First-principles data

## amorphous InGaZnO4 (cooled at 3 K/ps), H atom (neighbours Zn at 1.68 Å (which has 4 O), Ga at 2.11 Å (5 O); nearest O at 2.34 and 2.36 Å) with the most spin in its sphere at interstitial H (charge 0; as H on metal; nearest metals Zn at 1.7 Å, Ga at 2.1 Å, Ga at 2.6 Å, In at 2.9 Å and In at 3.3 Å)
DFT (r2SCAN) results
remark: a learned potential made the glass; the structure isn't a minimum in HSE06; this form is never the stable one in HSE06
¹H a<sub>iso</sub>: 807 MHz
¹H hyperfine interaction along the principal axis of weakest coupling: 804 MHz
intermediate-magnitude principal value of the ¹H hyperfine tensor: 806 MHz
principal ¹H hyperfine coupling constant of greatest magnitude: 811 MHz